unmodified iridium (111), ordered monolayer of the phosphonic acid C7H9O3P (R-PO(OH)2 → RPO3H* + ½ H2, R = benzyl), coverage 4.49 molecules nm⁻², 2 per surface cell | r2SCAN+rVV10 on rev-vdW-DF2 geometries (remark: not checked against measurements) | substrate work function before coating: 5.64 eV